SevenNet-l3i5 (machine-learned potential) gives Pt₂CoGe₄ in No. 12 an atomic volume of 16.3 Å³/atom.

PBEsol predicts that the (112̄0) surface of ordered Cd₀.₅Hg₀.₅Se₀.₅Te₀.₅ in No. 160 (4.5 Å film) has a surface energy of 0.18 J/m².